According to optB88-vdW, Zn3HgSn8 (space group Pm-3m) (remark: doubtful) has an electronic density of states near the Fermi level (within about 0.4 eV) of 0.370 states/eV per atom.
According to DFT (PBEsol), ZrTa2N3 (space group Ima2) (with the lattice vectors of Ta2NbN3) has an electronic density of states near the Fermi level (within about 0.4 eV) of 0.249 states/eV per atom.
At the HLE17 level, TaWVO6 (space group P4_2nm) (remark: not the ground state) shows an electronic density of states near the Fermi level (within about 0.4 eV) of 0.461 states/eV per atom and a degree of spin polarisation around EF of 24.85 %.
According to DFT (PBEsol), Ir2SbAsTe2 (space group Pm) has an electronic density of states near the Fermi level (within about 0.4 eV) of 0.093 states/eV per atom, an ω_max(Γ) of the simulation cell of 251.9 cm⁻¹ and a formation energy referenced to the Pmn21 phases of IrAsTe and IrSbTe of 21.86 meV/atom.
According to r²SCAN+rVV10, SnGe5 (space group P-4m2) has an electronic density of states near the Fermi level (within about 0.4 eV) of 0.043 states/eV per atom.
At the r2SCAN meta-GGA level, Co4Ru2ScZrC2 (space group I4/mmm) shows an electronic density of states near the Fermi level (within about 0.4 eV) of 0.479 states/eV per atom, a degree of spin polarisation around EF of -7.81 %, an ω_max(Γ) of the simulation cell of 778.4 cm⁻¹, a highest spin moment of any atom of 0.904 Bohr magnetons and a formation energy referenced to the P4/mmm phases of ScRuCo2C and ZrRuCo2C of -5.923 meV/atom.
According to DFT-LDA, V3Ta2TiN6 (space group P3m1) has an electronic density of states near the Fermi level (within about 0.4 eV) of 0.345 states/eV per atom.
According to LAK, Mg2AgPtSb2 (space group P-4m2) has an electronic density of states near the Fermi level (within about 0.4 eV) of 0.249 states/eV per atom and a formation energy referenced to the F-43m phases of MgPtSb and MgAgSb of -6.349 meV/atom.
According to DFT (PBEsol), Ag4Sc (space group I4/m) has an electronic density of states near the Fermi level (within about 0.4 eV) of 0.331 states/eV per atom and an ω_max(Γ) of the simulation cell of 219.2 cm⁻¹.
According to rVV10, PtSnZr2Se4Te4 (space group Cm) has an electronic density of states near the Fermi level (within about 0.4 eV) of 0.269 states/eV per atom, a Voigt–Reuss–Hill shear modulus of 15.19 GPa, a Hill Young's modulus EH of 39.10 GPa, an ω_max(Γ) of the simulation cell of 233.8 cm⁻¹, a formation energy referenced to the Pm phases of ZrPtSe2Te2 and ZrSnSe2Te2 of 14.45 meV/atom and a Poisson's ratio (Voigt–Reuss–Hill average) of 0.287.
At the r2SCAN meta-GGA level, Ga3Ba2Si (space group P6/mmm) (-3% (11-20) biaxial strain) shows an electronic density of states near the Fermi level (within about 0.4 eV) of 0.438 states/eV per atom, an elastic strain energy of 18.02 meV/atom and a direction-averaged in-plane stress σip (positive for tension) of -3.614 GPa.
At the r²SCAN+SOC level, ScCoIr2B2 (space group Cccm) (-1% biaxial strain in the (010) plane) shows an electronic density of states near the Fermi level (within about 0.4 eV) of 0.399 states/eV per atom, an elastic strain energy of 3.447 meV/atom and a direction-averaged in-plane stress σip (positive for tension) of -4.712 GPa.
According to HSEsol, Si11C (space group P3m1) has an electronic density of states near the Fermi level (within about 0.4 eV) of 0.033 states/eV per atom.
According to r2SCAN meta-GGA, Ba9Te2Se (space group C2/m) has an electronic density of states near the Fermi level (within about 0.4 eV) of 1.225 states/eV per atom.
According to HSE06+D3(BJ), rhodium dioxide (RhO2) (space group R-3m) has an electronic density of states near the Fermi level (within about 0.4 eV) of 0.576 states/eV per atom.
At the HSE06 hybrid DFT level, Al3PtNb2 (space group P6_3/mmc) (with the lattice vectors of Nb2NiAl3) shows an electronic density of states near the Fermi level (within about 0.4 eV) of 0.278 states/eV per atom.
According to SOGGA11, Nb3HfSi2C6 (space group P3m1) has an electronic density of states near the Fermi level (within about 0.4 eV) of 0.396 states/eV per atom.
At the DFT (PBEsol) level, ZnSc2Mg (space group Cmmm) shows an electronic density of states near the Fermi level (within about 0.4 eV) of 0.944 states/eV per atom.
According to DFT (PBEsol), silver(II) sulfate (AgSO4) (space group P-1) (+3% (010) biaxial strain) has an electronic density of states near the Fermi level (within about 0.4 eV) of 0.310 states/eV per atom, an elastic strain energy of 2.407 meV/atom and a direction-averaged in-plane stress σip (positive for tension) of 0.879 GPa.
At the v2-sregTM level, InAuZr (space group P-6m2) (remark: doubtful: the cell's symmetry or starting geometry may have kept it from a lower structure) shows an electronic density of states near the Fermi level (within about 0.4 eV) of 0.615 states/eV per atom.
At the r2SCAN meta-GGA level, Ti3GaC (space group Cmcm) shows an electronic density of states near the Fermi level (within about 0.4 eV) of 0.614 states/eV per atom.
According to r²SCAN-L, BiY6O12 (space group R-3) has an electronic density of states near the Fermi level (within about 0.4 eV) of 0.608 states/eV per atom.
At the r²SCAN+rVV10 level, Sc2MnAgC (space group P4/mmm) (+1.5% uniaxial strain along [001], other dimensions held) shows an electronic density of states near the Fermi level (within about 0.4 eV) of 0.484 states/eV per atom and a highest spin moment of any atom of 3.175 Bohr magnetons.
At the DFT-LDA level, Rh4Zr4Zn3Mg (space group I4mm) shows an electronic density of states near the Fermi level (within about 0.4 eV) of 0.638 states/eV per atom.
At the HSE06 hybrid DFT level, BaGa3In (space group Fmm2) shows an electronic density of states near the Fermi level (within about 0.4 eV) of 0.248 states/eV per atom.
According to r2SCAN meta-GGA, Lu2SiGeS2 (space group P-4m2) has an electronic density of states near the Fermi level (within about 0.4 eV) of 0.248 states/eV per atom, an ω_max(Γ) of the simulation cell of 326.0 cm⁻¹ and a formation energy referenced to the P4/nmm phases of LuGeS and LuSiS of 4.173 meV/atom.
At the r2SCAN meta-GGA level, CuSb2 (space group Pnnm) shows an electronic density of states near the Fermi level (within about 0.4 eV) of 0.451 states/eV per atom.
According to optB86b-vdW, Al6AgCuNi4 (space group C2/m) has an electronic density of states near the Fermi level (within about 0.4 eV) of 0.311 states/eV per atom.
According to BEEF-vdW, BaCdCu2Zn (space group F222) has an electronic density of states near the Fermi level (within about 0.4 eV) of 0.519 states/eV per atom.
At the rVV10 level, Pt2Ta2HfS10 (space group C2/m) (-0.75% (100) biaxial strain) shows an electronic density of states near the Fermi level (within about 0.4 eV) of 0.310 states/eV per atom, an elastic strain energy of 0.818 meV/atom and a direction-averaged in-plane stress σip (positive for tension) of -0.907 GPa.
According to r²SCAN+SOC, V3Pd2 (space group I4/mmm) has an electronic density of states near the Fermi level (within about 0.4 eV) of 0.854 states/eV per atom.
At the HSE06 hybrid DFT level, Cu2Ni4IrCo (space group I4/mmm) shows an electronic density of states near the Fermi level (within about 0.4 eV) of 0.373 states/eV per atom, a degree of spin polarisation around EF of -41.20 %, a highest spin moment of any atom of 2.440 Bohr magnetons and a formation energy referenced to the P4/mmm phases of CoNi2Cu and IrNi2Cu of -102.7 meV/atom.